Simulation summary

crystal & space group & case & functional & result \\
\hline
orthorhombic ZrSi$_6$ & Cmcm & - & r²SCAN & E$_f$ -0.2 eV per atom \\
Y6FeNi & P21/m & (11-1) surface & r²SCAN & work function 3.0 eV \\
rhombohedral MoAgAsS & R3m & - & HSE & calculated band gap 0.9 eV \\
triclinic BeSi$_2$O$_5$ & P$\bar{1}$ & - & HSE & calculated band gap 7.5 eV \\